hexagonal Y2PtAs2 (P63mc, hexagonal) by PBEsol -> mean density of states in a window of roughly ±0.2 eV centred on EF 0.120 states/eV per atom
hexagonal ZrNi2Sn (P63/mmc, hexagonal), (10-10)-oriented surface, 7.3 Å slab by HSE06 -> mean density of states in a window of roughly ±0.2 eV centred on EF 0.340 states/eV per atom
hexagonal UCuGe (P-6m2, hexagonal) by PBEsol -> mean density of states in a window of roughly ±0.2 eV centred on EF 2.543 states/eV per atom, average Fermi velocity 0.850 10⁵ m/s, spin polarization around the Fermi energy 72.76 %, largest atomic spin magnetic moment 2.043 Bohr magnetons
tetragonal Pt2Au (I4/mmm, tetragonal), (110)-oriented surface, 5.9 Å slab by r2SCAN+SOC -> mean density of states in a window of roughly ±0.2 eV centred on EF 1.147 states/eV per atom
Ni2SnSb, thin film exposing the (010) face, about 10 Å thick, orientation given in the ordered crystal's axes, with gold in place of the outermost tin by LDA -> mean density of states in a window of roughly ±0.2 eV centred on EF 0.619 states/eV per atom
PtAu (Cmmm), (100) surface, 9.7 Å film by PBEsol (remark: doubtful) -> mean density of states in a window of roughly ±0.2 eV centred on EF 0.770 states/eV per atom
Pt2NiAl4 (R-3m), (10-10) surface, 4.8 Å film by r2SCAN+rVV10 -> mean density of states in a window of roughly ±0.2 eV centred on EF 0.404 states/eV per atom
ZrV2Ga4 (I4/mmm) by HSE12s -> mean density of states in a window of roughly ±0.2 eV centred on EF 0.303 states/eV per atom